DFT results

compound  case  theory  remark  TS Ir···C distance (bond cleavage) [Å]  magnitude of the imaginary vibrational wavenumber at the saddle point, slab kept rigid [cm^-1]  Bader charge on the adsorbate in the transition state (net) [e]  ZPE correction to the forward barrier [eV]
reaction Ir(acac)(CO)2* → Ir(acac)(CO)* + CO* on Ir(211) precovered with 7.7 NH per nm²  1.82 nm² cell, acac: acetylacetonate  rev-vdW-DF2  the barrier may be far too high, as the path may not begin at the reactant's lowest pose; the surface itself rearranges; the layer rearranges into a higher form than its reference, and a lower one may exist  2.69  86  -0.86  -0.02